Q: What does r2SCAN + SOC give for Ba3ScB9O18 [P63/m]?
A: The valence spin splitting is 0.00 meV, the valence spin splitting coefficient α is 0.00 eV Å, the conduction spin splitting is 0.00 meV and the conduction spin splitting coefficient α is 0.00 eV Å.